## CoRuP4 in P2/m
r2SCAN results
orbital-resolved DOS at EF for Co 3d (eV⁻¹ per Co atom): 0.41
orbital-resolved DOS at EF for Ru 4d (eV⁻¹ per Ru atom): 0.13
orbital-resolved DOS at EF for P 3p (eV⁻¹ per P atom): 0.097

## Rh₁₂Sc₂P₇ in No. 174
r2SCAN results
nearest-neighbour Rh–P distance: 2.23 Å
nearest-neighbour Sc–P distance: 2.94 Å
nearest-neighbour Sc–Rh distance: 2.94 Å

## V₃NaO₇ in No. 5
r²SCAN+U shifted to the HSE06 gap results
static index of refraction (electronic only): 2.20
high-frequency dielectric constant ε∞: 4.83
real part of the complex refractive index at 589 nm: 2.40
Δn(λ → ∞): 0.064
birefringence Δn at 589 nm: 0.049
direct-transition absorption onset at α = 1 × 10⁴ cm⁻¹: 2.40 eV

## C₃H₈N₄O₂ in No. 14
r²SCAN+rVV10 results
2p orbital population per N atom (occupied states): 3.2
N 2p-band center vs. VBM (occupied states): -4.90 eV

## Ac₂H₂SeS in No. 164
r²SCAN shifted to the HSE06 gap results
direct-transition absorption onset at α = 1 × 10⁴ cm⁻¹: 3.78 eV
calculated excess of the optical onset over the energy gap: 0.51 eV
direct-transition absorption onset at α = 10 × 10⁴ cm⁻¹: 4.15 eV
absorption coefficient at 589 nm from direct transitions: 0.00 per μm
ideal PCE at 0.5 μm absorber thickness (direct transitions only): 0.5 %

## Tl₂KF₈ in No. 12
r2SCAN results
average volume of potassium atoms by Bader partitioning: 18.7 Å^3
average volume of thallium atoms by Bader partitioning: 13.7 Å^3
average volume of fluorine atoms by Bader partitioning: 13.5 Å^3

## Zr₄ON₃F₅ in No. 14
r2SCAN results
cell volume per atom: 11.4 A^3/atom

## PtPd₃Sc₄ in No. 166
r2SCAN results
nearest-neighbour Sc–Pt distance: 2.83 Å
nearest-neighbour Sc–Pd distance: 2.84 Å

## CuPt₄Mg₃ in No. 123
r2SCAN results
R(450 nm): 56 %
R(550 nm): 58 %
R(633 nm): 58 %
R(650 nm): 58 %

## LiFrSO₄ in No. 62
r2SCAN results
Vzz at the S nucleus: 0.145 ×10²¹ V/m²
S quadrupolar asymmetry parameter ηQ: 0.86
modulus of the sulfur nuclear quadrupole coupling e²Qq/h: 0.244 MHz
highest nuclear quadrupole resonance frequency of sulfur: 0.136 MHz

## Ir₄Ru₄Co in No. 139
r2SCAN results
CIELAB lightness: 90
CIE 1976 a* coordinate: 0.00
CIELAB b*: 2
metric chroma C*ab: 2

## ZnZr₅Sb₂ in No. 140
r2SCAN results
average partial charge on zirconium by Bader partitioning: 0.98 e
average partial charge on zinc by Bader partitioning: -1.40 e
average partial charge on antimony by Bader partitioning: -1.75 e

## La2Ga in Pnma
r2SCAN results
average volume of lanthanum atoms by Bader partitioning: 27.6 Å^3
average volume of gallium atoms by Bader partitioning: 33.4 Å^3

## Cu₃Sc₃Sb₄ in No. 220
r²SCAN shifted to the HSE06 gap results
static index of refraction (electronic only): 5.13
high-frequency dielectric constant ε∞: 26.3
real part of the complex refractive index at 589 nm: 4.78
direct-transition absorption onset at α = 1 × 10⁴ cm⁻¹: 0.76 eV
calculated excess of the optical onset over the energy gap: 0.20 eV
direct-transition absorption onset at α = 10 × 10⁴ cm⁻¹: 1.17 eV

## CoV₂Ti₈ in No. 12
r2SCAN results
average volume of titanium atoms by Bader partitioning: 14.2 Å^3
average volume of vanadium atoms by Bader partitioning: 19.3 Å^3
average volume of cobalt atoms by Bader partitioning: 23.1 Å^3

## Sc₃Ca₂Sb₄ in No. 14, 121Sb Mössbauer resonance
r²SCAN+rVV10 results
average isomer shift relative to InSb: 1.33 mm/s